First-principles data

* free-standing α-PbO2-type (Pbcn) SnO2(001) slab with 3 cation layers, clean slab, indexed to a 4.7 × 5.7 × 5.2 Å bulk cell: HSE06 on r2SCAN+rVV10 geometries (remark: not checked against measurements; the k-mesh can miss a band edge) EA (bulk band edge, mean of both faces) 6.06 eV
* free-standing TiO2(110) thin film (rutile, P42/mnm, 6 cation layers), 1 La_Ti and 1 H_i in a bare 2×1 cell of 38 Å², dopants in the first cation layer: one-shot HSE06 on r2SCAN+rVV10 orbitals and geometries (remark: not checked against measurements; one-shot gaps come out too wide in this compound; the k-mesh can miss a band edge) electron affinity of the surface near the dopants 1.70 eV, electron affinity (EA) at the face farther from the dopants 4.40 eV, calculated energy gap (counting any surface states) 3.94 eV
* free-standing GeO2(110) thin film (rutile, P42/mnm, 4 cation layers), 2×1 cell (36 Å²), 1 O on each side, each exchanged for 2 F: r2SCAN+rVV10 (remark: not checked against measurements; the k-mesh can miss a band edge) EA (bulk band edge, mean of both faces) 6.66 eV
* a free-standing (001) film of 6 cation layers cut from tetragonal (P42/nmc) Hf0.5Zr0.5O2, indexed on a 3.6 × 3.6 × 5.2 Å cell, Hf and Zr in alternate planes, at +1.5% biaxial strain, bare: one-shot HSE06 on r2SCAN+rVV10 orbitals and geometries (remark: not checked against measurements; it may have no barrier to the lower form; only metastable; the k-mesh can miss a band edge) EA (bulk band edge, mean of both faces) 2.91 eV
* freestanding anatase-phase (I41/amd) TiO2 nanosheet with (101) faces and 6 cation layers, Ca-doped on Ti sites in a 2×1 cell, 1 Ca and 1 O vacancy per 39 Å² cell, bare, dopants in the middle layers: one-shot HSE06 on r2SCAN+rVV10 orbitals and geometries (remark: not checked against measurements; one-shot gaps come out too wide in this compound; the k-mesh can miss a band edge) electron affinity (EA) at the higher-vacuum-level face 4.13 eV, electron affinity χ at the face with the lower vacuum level 4.05 eV, calculated energy gap (counting any surface states) 4.28 eV
* P-3m1 hexagonal La2O3 (0001) film, free-standing, 4 cation layers, 1 O removed per face with 2 F added for each, per 53 Å² cell, 2×2 periodicity, orientation indexed to a = 3.9 Å, b = 3.9 Å, c = 6.1 Å: one-shot HSE06 on r2SCAN+rVV10 orbitals and geometries (remark: not checked against measurements; it may have no barrier to the lower form; only metastable; the k-mesh can miss a band edge) electron affinity (EA) from the bulk conduction band minimum, higher-vacuum-level face 0.97 eV, bulk-based EA of the surface with the lower E_vac 0.90 eV
* free-standing (210)-cut slab of Pbca TiO2 (brookite) containing 4 layers of metal atoms, Miller indices referred to a 9.2 × 5.4 × 5.1 Å cell, 7 H2O adsorbed per 73 Å² surface cell on each side: one-shot HSE06 on r2SCAN+rVV10 orbitals and geometries (remark: not checked against measurements; some molecules are loosely bound and turn easily; sensitive to the arrangement of H; one-shot gaps come out too wide in this compound; the k-mesh can miss a band edge) EA (bulk band edge, mean of both faces) 3.21 eV
* self-standing CeO2(100) film of 6 cationic layers derived from the bulk Fm-3m fluorite structure, ε_xx = ε_yy = -2%, clean slab: HSE06 on r2SCAN+rVV10 geometries (remark: not checked against measurements; the k-mesh can miss a band edge) EA (bulk band edge, mean of both faces) 4.79 eV